formula & space group & system & theory & remark & result \\
\hline
C$_2$Si & #156 & (11-20) facet, 8.8 Å film & HSE03 & - & theoretical bandgap energy 0.3 eV \\
half-Heusler titanium cobalt antimonide & #216 & (110) facet, 12.5 Å film & DFT-r2SCAN & - & ionization potential 4.4 eV \\
Hf$_3$Co$_2$Si$_3$ & #63 & - & DFT-r2SCAN & - & theoretical bandgap energy 0.0 eV \\
SnGe$_3$Si$_8$ & #156 & neutral interstitial lithium, 36-atom cell & PBE0 & - & theoretical maximum gap around the Fermi energy 0.742 eV; theoretical electronic gap between occupied and empty levels 0.000 eV \\
rutile germanium dioxide & #136 & (100) facet, 8.9 Å film & DFT-PBE & - & mean nearest-neighbor separation 1.877 Å; film thickness t from the outermost nuclear positions 8.712 Å; minimum nearest-neighbour distance 1.845 Å \\
YScAl$_2$N$_4$ & #65 & - & TPSS & doubtful: it includes the strain energy of another functional's geometry & enthalpy of formation -1.3 eV atom⁻¹ \\
ordered PbS$_{0.8}$Se$_{0.2}$ & #12 & neutral vacancy on the sulfur sublattice (site 2 of 2), 30-atom cell, from the pure elements & MACE-MPA-0 (machine-learned potential) & - & formation energy E$_f$ 1.9 eV \\
Co$_3$Pd & #44 & - & MEAM (force field) & - & bulk modulus 275 GPa \\